Ru (elemental ruthenium) [P63/mmc], atomic N adsorbate on the (0001)-oriented surface, N adsorption at the close-packed B ledge (triangular riser), binding to 1 Ru in the edge row, line density 1/(8.1 Å), unreconstructed (01-19) vicinal face, terraces of mean width 10.5 Å bounded alternately by A and B ledges by PBEsol (remark: not checked against measurements; on a coarse k-mesh; may be a saddle) → energy above its best site at the step 1.39 eV
Mo (molybdenum) [Im-3m], atomic H adsorbate on the (110)-oriented surface, H adsorbed at the step of unreconstructed vicinal (5 4 -1), binding to 2 Mo on the terrace and 1 at the foot of the step, 11.5 Å wide terraces, one H every 8.1 Å along the [1-11] step direction by PBEsol (remark: not checked against measurements; on a coarse k-mesh; may be a saddle) → energy above its best site at the step 0.12 eV
Cu (copper) [Fm-3m], atomic H adsorbate on the (111)-oriented surface, step-bound H* with 2 edge-row and 1 foot-row Cu as bonded neighbors, 1 H* per 7.6 Å of close-packed B step (triangular microfacet), unreconstructed vicinal (332), 11.7 Å terraces by PBEsol (remark: not checked against measurements; on a coarse k-mesh; may be a saddle) → energy above its best site at the step 0.19 eV
Ag (metallic silver) [Fm-3m], atomic Cl adsorbate on the (111)-oriented surface, unreconstructed, with the B step (close-packed, with a triangular microfacet), on the vicinal (332) surface with terraces 13.2 Å wide, one Cl per 8.6 Å of step, with Cl at the step, bonded to 1 Ag of the step's edge and 1 Ag of the terrace by PBEsol (remark: not checked against measurements; on a coarse k-mesh; may be a saddle) → energy above its best site at the step 0.23 eV
Ni [Fm-3m], adsorbed atomic S on the (111) surface, unreconstructed, with the A step (close-packed, with a square microfacet), on the vicinal (557) surface with terraces 12.0 Å wide, one S per 7.3 Å of step, with S at the step, in an fcc hollow, bonded to 1 Ni of the step's edge and 2 Ni of the terrace by PBEsol (remark: not checked against measurements; on a coarse k-mesh; may be a saddle) → energy above its best site at the step 0.57 eV